Simulation summary

Compound  System  Theory  Remark  Result
underdense amorphous InGaZnO4 of density 5.53 g/cm³  O atom (neighbours Ga at 1.88 Å (which has 4 O), In at 2.04 Å (4 O), In at 2.07 Å (5 O); 2.35 Å from the defect) at an O vacancy (charge +2; the missing O was bonded to 2 In and 1 Ga; nearest metals In at 2.1 Å, In at 2.5 Å, Ga at 2.6 Å, Ga at 3.2 Å and Zn at 3.6 Å), broadened by 1 eV, energy scale aligned to the experimental peak of ZnO  LAK with a full core hole on r2SCAN geometries  such values missed their lab check; a learned potential made the glass; includes a lasting rearrangement of the glass  onset of the O K-edge absorption (where the cross-section reaches 0.25 Mb) 531.79 eV; centroid of the O K-edge absorption (over 528 to 548 eV) 538.50 eV; peak energy of the O K-edge absorption (1st of 5 peaks) 533.5 eV; peak energy of the O K-edge absorption (2nd of 5 peaks) 535.1 eV; peak energy of the O K-edge absorption (3rd of 5 peaks) 537.5 eV; peak energy of the O K-edge absorption (4th of 5 peaks) 542.3 eV
amorphous GaZnO_x (Ga/Zn = 2/1)  O atom (neighbours Ga at 1.83 Å (which has 4 O), Ga at 1.86 Å (4 O), Zn at 1.89 Å (4 O)), undefected host, quenched structure no. 5, broadening width 1 eV, energies corrected to reproduce the experimental peak in ZnO  r2SCAN with a full core hole  such values missed their lab check; a learned potential made the glass  onset of the O K-edge absorption (where the cross-section reaches 0.25 Mb) 533.03 eV; centroid of the O K-edge absorption (over 528 to 548 eV) 538.73 eV; peak energy of the O K-edge absorption (1st of 3 peaks) 534.9 eV; peak energy of the O K-edge absorption (2nd of 3 peaks) 537.2 eV; peak energy of the O K-edge absorption (3rd of 3 peaks) 543.8 eV
amorphous InGaO_x (In/Ga = 1/5)  O atom (of a hydroxyl; neighbours Ga at 1.88 Å (which has 5 O), Ga at 1.88 Å (4 O); H at 0.971 Å; 0.97 Å from the defect) at interstitial H (charge +1; as a hydroxyl; nearest metals Ga at 2.4 Å, Ga at 2.5 Å, Ga at 2.7 Å, Ga at 2.7 Å and In at 3.5 Å), broadened by 1 eV, energy scale aligned to the experimental peak of ZnO  r2SCAN with a full core hole  such values missed their lab check; a learned potential made the glass; includes a lasting rearrangement of the glass  onset of the O K-edge absorption (where the cross-section reaches 0.25 Mb) 534.88 eV; centroid of the O K-edge absorption (over 528 to 548 eV) 539.69 eV; peak energy of the O K-edge absorption (the only peak) 538.3 eV
amorphous InZnO_x (In/Zn = 1/5)  O atom (neighbours Zn at 1.91 Å (which has 4 O), Zn at 1.93 Å (4 O), In at 2.02 Å (5 O)), undefected host, quenched structure no. 6, broadening width 1 eV, energies corrected to reproduce the experimental peak in ZnO  r2SCAN with half a core hole  such values missed their lab check; a learned potential made the glass  onset of the O K-edge absorption (where the cross-section reaches 0.25 Mb) 531.04 eV; centroid of the O K-edge absorption (over 528 to 548 eV) 538.86 eV; peak energy of the O K-edge absorption (1st of 4 peaks) 533.8 eV; peak energy of the O K-edge absorption (2nd of 4 peaks) 537.2 eV; peak energy of the O K-edge absorption (3rd of 4 peaks) 540.4 eV; peak energy of the O K-edge absorption (4th of 4 peaks) 546.8 eV
amorphous In-Zn oxide (In:Zn = 1:2)  O atom (neighbours Zn at 1.97 Å (which has 4 O), In at 2.10 Å (6 O), In at 2.14 Å (5 O), In at 2.40 Å (6 O)), defect-free, quenched sample 1, 1 eV broadening, energy scale calibrated to ZnO's measured peak  r2SCAN with half a core hole  such values missed their lab check; a learned potential made the glass  onset of the O K-edge absorption (where the cross-section reaches 0.25 Mb) 531.61 eV; centroid of the O K-edge absorption (over 528 to 548 eV) 538.63 eV; peak energy of the O K-edge absorption (1st of 4 peaks) 533.5 eV; peak energy of the O K-edge absorption (2nd of 4 peaks) 537.0 eV; peak energy of the O K-edge absorption (3rd of 4 peaks) 539.5 eV; peak energy of the O K-edge absorption (4th of 4 peaks) 544.3 eV
amorphous Ga-Zn oxide (Ga:Zn = 1:5)  O atom (neighbours Zn at 1.92 Å (which has 4 O), Zn at 1.96 Å (4 O), Zn at 1.96 Å (4 O), Zn at 2.00 Å (4 O)), defect-free, quenched sample 7, 1 eV broadening, energy scale calibrated to ZnO's measured peak  r2SCAN with a full core hole  such values missed their lab check; a learned potential made the glass  onset of the O K-edge absorption (where the cross-section reaches 0.25 Mb) 532.10 eV; centroid of the O K-edge absorption (over 528 to 548 eV) 538.82 eV; peak energy of the O K-edge absorption (1st of 4 peaks) 534.8 eV; peak energy of the O K-edge absorption (2nd of 4 peaks) 537.8 eV; peak energy of the O K-edge absorption (3rd of 4 peaks) 542.6 eV; peak energy of the O K-edge absorption (4th of 4 peaks) 544.9 eV
non-crystalline In–Ga–Zn oxide with [In]:[Ga]:[Zn] = 2:3:1  O atom (neighbours Ga at 1.86 Å (which has 4 O), Ga at 1.91 Å (4 O), In at 2.10 Å (5 O); 1.48 Å from the defect) at an O vacancy (charge +2; the missing O was bonded to 1 In and 2 Ga; nearest metals Ga at 1.9 Å, In at 2.0 Å, Ga at 2.2 Å, In at 2.9 Å and Ga at 3.6 Å), broadened by 1 eV, energy scale aligned to the experimental peak of ZnO  r2SCAN with half a core hole  such values missed their lab check; a learned potential made the glass; includes a lasting rearrangement of the glass  onset of the O K-edge absorption (where the cross-section reaches 0.25 Mb) 532.30 eV; centroid of the O K-edge absorption (over 528 to 548 eV) 538.96 eV; peak energy of the O K-edge absorption (1st of 4 peaks) 533.8 eV; peak energy of the O K-edge absorption (2nd of 4 peaks) 535.8 eV; peak energy of the O K-edge absorption (3rd of 4 peaks) 538.6 eV; peak energy of the O K-edge absorption (4th of 4 peaks) 545.6 eV